Simulation summary

| Formula | Space group | Case | Method | Remark | Result | experimental value |
|---|---|---|---|---|---|---|
| SiO2 | P-1 | (001) surface, ending in O over Si, from the bulk band edges | DFT-r2SCAN | - | VBM depth below vacuum 10.64 eV | SiO2 (amorphous): ionisation energy = 9.4 eV |
| ThAl3 | P63/mmc | (10-11) surface, ending in 2 Al over Th | DFT-r2SCAN | - | surface energy 1.32 J/m² | - |
| MgCd3Te4 | Amm2 | (010) surface, ending in half a plane of Cd2Te2 over MgCdTe2 | r2SCAN+rVV10 | - | outward shift δz of outer Te atoms with respect to mid-slab 0.20 Å; outward shift δz of outer Cd atoms with respect to mid-slab -0.64 Å | - |
| tetragonal AgGa₂AsSe₂ | I4̄m2 | missing Ag atom, Δμ at the growth limit of lowest defect ΔH_f | r2SCAN+rVV10 with HSE06 band edges | further charges may be stable | defect formation energy E^f for a mid-gap Fermi level 0.23 eV | - |
| (001) tetragonal ErFe₂Si₂ surface | I4/mmm | outermost layer Er, subsurface Si | DFT-r2SCAN | - | work function φ 2.65 eV | - |
| (100) monoclinic PdSe₂O₅ surface | C2/c | outermost layer Se, subsurface 2 O | r2SCAN+rVV10 | - | mean in-plane tensile surface stress -0.1 N/m | - |
| bixbyite indium sesquioxide | Ia3̄ | pair made of Ga on the In site and a missing In atom | PBE0 | - | association energy for Ga_{In}[0] + v_{In}[0] -> (Ga_{In}-v_{In})[0] (positive if bound) 0.43 eV; association energy for Ga_{In}[0] + v_{In}[−] -> (Ga_{In}-v_{In})[−] (positive if bound) 0.35 eV; association energy for Ga_{In}[0] + v_{In}[3−] -> (Ga_{In}-v_{In})[3−] (positive if bound) 0.02 eV | - |
| (111) cubic Ti₇SiN₈ surface | Fm3̄m | outermost layer N (out of 3 N), subsurface N | DFT-r2SCAN | - | work function φ 5.11 eV | - |
| beta-trisilicon tetranitride | - | pair made of a missing Si atom and O at an interstitial site | PBE0 | the host may rearrange around v_Si–O_i(-5); v_Si–O_i(-5) may not be converged; v_Si–O_i can rearrange into a lower defect; v_Si can rearrange into a lower defect; the host may rearrange around O_i(-2) | association energy for v_{Si}[3−] + Oᵢ[2−] -> (v_{Si}-Oᵢ)[5−] (positive if bound) -1.02 eV | - |
| trigonal BaCa₂MgSi₂O₈ | P3̄ | La on the Ca site, Δμ at the growth limit of lowest defect ΔH_f | r2SCAN with HSE06 band edges | further charges may be stable | formation energy at the VBM for charge state +1 -3.85 eV; formation energy at the VBM for charge state -1 8.88 eV; formation energy at the VBM for charge state -2 15.26 eV; formation energy at the VBM for charge state -3 22.43 eV | - |
| (0001) hexagonal MnPtAl surface | P6₃/mmc | outermost layer half a layer of Mn, subsurface PtAl | DFT-r2SCAN | - | mean in-plane tensile surface stress 0.8 N/m | - |
| (110) orthorhombic BaIn₂ surface | Imma | outermost layer In, subsurface Ba | DFT-r2SCAN | - | outward shift δz of outer In atoms with respect to mid-slab -0.36 Å | - |
| (110) monoclinic CsHg₅Cl₁₁ surface | C2/m | outermost layer Cl (out of HgCl), subsurface Hg and, on the other side, outermost layer Cl, subsurface Hg (out of HgCl) and Cl | r2SCAN+rVV10 | - | average surface energy of the two slab faces 0.24 J/m²; average isotropic surface stress (positive = tensile) 0.0 N/m | - |
| (110) monoclinic In₂F₃ surface | C2/m | outermost layer F, subsurface In | DFT-r2SCAN | - | outward shift δz of outer F atoms with respect to mid-slab -0.17 Å | - |
| monoclinic TlP₂ | P2₁/c | - | r2SCAN+rVV10 | - | nearest-neighbour spacing d(P–P) 2.18 Å; NN Tl–P separation 2.90 Å | - |
| monoclinic Rb₂Bi₂(SeO₃)₃F₂ | Cm | N on the O site, on the 2a site, fractional coordinates 0.94, 0, 0.42 | r2SCAN with HSE06 band edges | - | (−/0) defect level above the top of the valence band 1.49 eV; (−/0) defect level below the bottom of the conduction band 3.04 eV | - |
| triclinic Ba₄La₃F₁₇ | P1 | Ba on the La site, on the 1a site, fractional coordinates 0.34, 0.21, 0.91 | r2SCAN with HSE06 band edges | further charges may be stable | (−/0) defect level above the top of the valence band 2.38 eV; (−/0) defect level below the bottom of the conduction band 5.89 eV | - |
| triclinic Bi₂₅GaO₃₉ | P1 | H at an interstitial site, Δμ at the growth limit of lowest defect ΔH_f | r2SCAN with HSE06 band edges | - | defect formation energy E^f for a mid-gap Fermi level 0.33 eV | - |
| monoclinic Ga₂TeS₂ | Cc | F on the S site, on the 4a site, fractional coordinates 0.19, 0.09, 0.61 | r2SCAN+rVV10 with HSE06 band edges | - | no-phonon line energy for hole trapping by the defect in charge state -1 1.44 eV; relaxation energy for hole capture in charge state -1 0.64 eV; average vibrational quantum for hole capture by a center of charge -1 19 meV; lower limit on the Huang–Rhys factor for hole capture by a center of charge -1 33.3; classical nonradiative hole-trapping barrier (defect charge -1 before capture) 0.25 eV; E_em (radiative h⁺ capture, initial charge -1) 0.80 eV | - |
| α-Ta2C | P-3m1 | dilute W solute | DFT-r2SCAN | it replaces Ta; with a chemical potential of -0.64 eV for the replaced atom | ΔH_sol (elemental solute reference) 0.36 eV | - |
| (110) orthorhombic La₂Rh₃Sn₅ surface | Ibam | outermost layer La, subsurface Rh | DFT-r2SCAN | - | work function φ 3.41 eV | - |
| eta-AuSn₄ | Ccce | Ir in dilute solid solution | DFT-r2SCAN | it replaces Au | heat of solution ΔH_sol at the solubility limit -0.35 eV; volume change of the host lattice -10.6 Å³ per solute atom | - |
| cubic Ca₃Ni₄Ga₄ | I4̄3m | neutral missing Ni atom, Ni-rich regime | DFT-r2SCAN | ends as Ga on Ni's site beside a vacancy of Ga | E_f (unrelaxed) 1.67 eV; total magnetic moment change ΔM 0.0 μ_B | - |
| monoclinic vanadyl trifluoride | P2₁/c | - | r2SCAN+rVV10 | - | energy cost of exfoliation per unit area (ΔE_exf) 14.9 meV/Å^2; per-atom exfoliation energy 35 meV per atom; ionization potential (IP) of the isolated layer 10.26 eV; monolayer electron affinity χ 6.39 eV; monolayer thickness between outermost atomic centers 4.45 Å | - |
| CdTeSe (62.9% Se) | F4̄3m | random mixed crystal | r2SCAN+rVV10 | - | average Cd–Te bond length 2.80 Å; average Cd–Se bond length 2.65 Å | - |
| MoO3-II | P21/m | Ta on Mo's site, in equilibrium with the phases into which the crystal would decompose | r2SCAN+rVV10 with HSE06 band edges | further charges may be stable | defect formation energy E^f for a mid-gap Fermi level 2.01 eV | - |
| YCo4B4 | P42/nmc | (100) surface, ending in B over half a plane of Co and YCo2B2 | DFT-r2SCAN | - | surface energy 2.83 J/m² | - |
| Cu2HgO4 | I41/a | interstitial O, in equilibrium with the phases into which the crystal would decompose | r2SCAN with HSE06 band edges | further charges may be stable | formation energy at the VBM for charge state 0 1.89 eV | - |
| (103) tetragonal La₁₆Ni₈O₃₃ surface | I4̄ | outermost layer O (out of 4 O), subsurface 4 O and O and, on the other side, outermost layer 3 O (out of 4 O), subsurface 2 O | DFT-r2SCAN | - | average surface energy of the two slab faces 1.13 J/m²; average isotropic surface stress (positive = tensile) 0.3 N/m | - |
| (110) cubic Mg₃Ir₃Si₈ surface | F4̄3m | outermost layer MgSi₂, subsurface 2 Ir and 4 Si | DFT-r2SCAN | - | work function φ 4.21 eV | - |
| Cu2GaAlS4 | I-4 | (110) surface, ending in CuGaS2 over CuAlS2, from the bulk band edges | DFT-r2SCAN | - | CBM depth below vacuum 3.74 eV | - |
| alpha-aluminium oxide | R3̄c | pair made of C on the Al site and Mg on the Al site | DFT-r2SCAN | - | association energy for C_{Al}[2+] + Mg_{Al}[0] -> (C_{Al}-Mg_{Al})[2+] (positive if bound) 0.92 eV; association energy for C_{Al}[+] + Mg_{Al}[0] -> (C_{Al}-Mg_{Al})[+] (positive if bound) 0.95 eV; association energy for C_{Al}[+] + Mg_{Al}[−] -> (C_{Al}-Mg_{Al})[0] (positive if bound) 0.83 eV; association energy for C_{Al}[0] + Mg_{Al}[−] -> (C_{Al}-Mg_{Al})[−] (positive if bound) 0.36 eV; association energy for C_{Al}[−] + Mg_{Al}[−] -> (C_{Al}-Mg_{Al})[2−] (positive if bound) -0.05 eV | - |